With PET-OMat-S (machine-learned potential), we obtain for Co3Pd4Ni3 in Cm, no. 8 (-1.6% uniaxial strain parallel to [100]) an atomic volume of 12.7 Å³/atom.
With SevenNet-0 (machine-learned potential), we obtain for Sc2GaAlO6 in R3, no. 146 an atomic volume of 10.6 Å³/atom.
Calculations on PtNiSi in F-43m, no. 216 with DFT-PBE yield an atomic volume of 14.7 Å³/atom.
With PBE+D3(BJ), we obtain for In3Ga5TeSe7 in Cm, no. 8 (+2.4% (100) biaxial strain) an atomic volume of 27.9 Å³/atom.
With TPSS, we obtain for CuCo2AlO4 in C2/m, no. 12 (+1.5% (001) biaxial strain) an atomic volume of 10.3 Å³/atom.
With DFT-PBEsol, we obtain for Y3O4Cl in P4/mmm, no. 123 an atomic volume of 16.3 Å³/atom.
Calculations on GaAlAsSb in R3m, no. 160 (-2% (0001) biaxial strain) with DFT-PBE yield an atomic volume of 26.2 Å³/atom.
With PET-OMAD-S (machine-learned potential), we obtain for Ba2Ru2N3F3 in Fmm2, no. 42 (-0.8% uniaxial strain parallel to [100]) an atomic volume of 18.6 Å³/atom.